DFT results

Ca_Au at the unstable stacking fault along the 1/6[11-2] slip path on (111) in Au (space group Fm-3m) was studied in RPBE on r2SCAN geometries (remark: not checked against measurements), where its E$_{seg}$ at the site nearest the fault plane, negative for binding equals -0.085 eV. Within PBEsol, ytterbium-doped tetragonal Hf$_{0.5}$Zr$_{0.5}$O$_2$ (space group P42/nmc) with Yb on 6.25% of its cation sites and compensating vacancies on 1.56% of its O sites (σ = 0, single SQS configuration, Hf$_{15}$Zr$_{15}$Yb$_2$O$_{63}$) (remark: the same calculation in r2SCAN+rVV10 missed its lab check) is found to have a tr(ε^S)/3 (static, relative) of 49.3, a lowest eigenvalue of the clamped static dielectric tensor of 21.7, an intermediate principal value of the clamped static dielectric tensor of 57.7 and a maximum principal static dielectric constant, strain-clamped of 68.6. A surface O atom (bonded to 3 Al, and to Al of the adsorbate; 0.1 Å below the adsorbate-free surface's top heavy atom) beside intact adsorbed AlEt3 on clean (0001)-oriented α-Al$_2$O$_3$ surface (adsorbed at a surface density of 0.73 × 10¹⁴ per cm²) was studied in PBEsol ΔSCF on r2SCAN+rVV10 geometries (remark: its lab check passed, but had no case like this; at best metastable, as a reacted form is lower), where its O 1s XPS binding energy referred to the vacuum level of the surface before adsorption and calibrated to a single measured peak equals 536.30 eV and its O 1s BE shift from the substrate signal equals 0.84 eV. An O atom (bonded to 1 In, 1 Ga and 1 Zn; 3.47 Å from the defect) at an O vacancy (charge +2; the missing O was bonded to 2 In and 2 Zn; nearest metals In at 2.0 Å, Zn at 2.2 Å, Zn at 2.3 Å, Ga at 3.4 Å and Ga at 3.8 Å) in low-density amorphous InGaZnO$_4$ (5.24 g/cm³) was studied in HSE06 on r2SCAN geometries (remark: such values missed their lab check; a learned potential made the glass; includes a lasting rearrangement of the glass), where its ¹⁷O quadrupole coupling constant (C_Q) equals 4.39 MHz. Within rev-vdW-DF2, the reaction Mo(PhEt)2* → Mo(cyclo[C(CHCH3)CHCHCHCHCH])(PhEt)* + H* on Mo(110) precovered with 9.1 NH per nm² (1.75 nm² cell, PhEt: ethylbenzene) (remark: the layer rearranges into a higher form than its reference, and a lower one may exist) is found to have a C–H distance in the transition state, breaking bond of 1.48 Å, a ν$_{imag}$ of the transition state (magnitude, slab frozen) of 838 cm^-1, a q$_{Bader}$(ads) at the TS of -1.00 e and a ZPE difference between transition state and initial state of -0.29 eV. Within ωB97X-D3(BJ), gaseous AlMe2(OEt)⁻ (doublet, anion of: ethoxodimethylaluminium) (remark: the ion is at best metastable) is found to have a Hirshfeld charge q(Al) of 0.11 e, a Hirshfeld charge per methyl ligand of -0.35 e, a sum of Hirshfeld atomic charges over the ethoxo ligand of -0.42 e, a Hirshfeld ρ$_s$(Al) of 0.74, a Hirshfeld spin population per CH3 ligand of 0.09 and an integrated Hirshfeld spin density on the ethoxo ligand of 0.07. Within r²SCAN, an O atom (bonded to 2 In, 1 Ga and 1 Zn; 3.87 Å from the defect) at interstitial H (charge -1; as H on metal; nearest metals Ga at 1.6 Å, Ga at 2.1 Å, Zn at 2.9 Å, Ga at 3.2 Å and Ga at 3.2 Å) in amorphous In-Ga-Zn oxide (In:Ga:Zn = 2:1:2) (remark: not checked against measurements; a learned potential made the glass; usually not the lowest form at this charge; without the cell's charged background, about 0.2 eV higher per unit of positive charge; with the core hole its sign may differ) is found to have an initial-state oxygen 1s core-electron binding energy minus its mean value in the film without defects of 0.38 eV and an initial-state contribution to the O 1s binding energy shift, referenced to the same atom with no defect present of -0.02 eV. Within PBEsol (partly with r2SCAN force constants) + T-matrix and Boltzmann transport, $\mathrm{Sc_{Sn}}$ in rutile SnO$_2$ (space group P4$_2$/mnm) (defects of charge -1, no scattering by free electrons or holes, mean over crystal directions) (remark: the same calculation in r2SCAN missed its lab check on dopants that give free carriers; the defect's scattering is probably a little low) is found to have a threshold defect concentration (10% decrease in lattice thermal conductivity κ$_{lat}$, 300 K) of 9.7e+19 per cm³.